Calculated properties

We ran DFT (r2SCAN) on Co2PdPtNi8 (space group No. 12) and found that its enthalpy of formation is -0.01 eV per atom. When AgSbS3 (space group No. 12) is calculated with DFT (PBEsol), the enthalpy of formation is -0.13 eV per atom. We ran OFR2 on MgBeCd2Te4 (space group No. 8) (remark: doubtful: it includes the strain energy of another functional's geometry) and found that its enthalpy of formation is -0.54 eV per atom. When YTiCu6 (space group No. 25) is calculated with DFT (r2SCAN), the enthalpy of formation is -0.11 eV per atom. When Sr2Y2Au2SeS5 (space group Pm) is calculated with hybrid DFT (HSE06), the enthalpy of formation is -1.69 eV per atom. We ran DFT (r2SCAN) on Cu4NiAgAl6 (space group No. 139) and found that its enthalpy of formation is -0.21 eV per atom. We ran OFR2 on MoRh3Al2 (space group No. 123) (remark: doubtful: it includes the strain energy of another functional's geometry) and found that its enthalpy of formation is -0.75 eV per atom. We ran vdW-DF-C09 on a sheet of MgMoF6 (space group C2/m) (1 layer) and found that its enthalpy of formation is -2.81 eV per atom. When V2Se (space group No. 129) is calculated with DFT-LDA (remark: doubtful: it includes the strain energy of another functional's geometry), the enthalpy of formation is -0.48 eV per atom. When 1T-cobalt diselenide is calculated with r²SCAN+rVV10, the enthalpy of formation is -0.32 eV per atom. As measured, CoSe2 (phase not stated) has a formation enthalpy of -118.4 kJ/mol (298.15 K, direct synthesis calorimetry). We ran DFT (r2SCAN) on Pt7Ga2Sn (space group I4/mmm) and found that its enthalpy of formation is -0.46 eV per atom. We ran rev-vdW-DF2 on Cu2HfS3 (space group No. 11) (remark: doubtful: it includes the strain energy of another functional's geometry) and found that its enthalpy of formation is -1.00 eV per atom. When NaHgPbSb (space group F-43m) is calculated with vdW-DF3-opt2, the enthalpy of formation is -0.19 eV per atom. When BaPd4Ge4 (space group No. 87) is calculated with DFT (r2SCAN), the enthalpy of formation is -0.51 eV per atom. We ran SG4 on Cs2CaClI3 (space group No. 71) (remark: doubtful: it includes the strain energy of another functional's geometry) and found that its enthalpy of formation is -1.79 eV per atom. When PbCd3Se2S2 (space group No. 8) is calculated with N12, the enthalpy of formation is -0.46 eV per atom.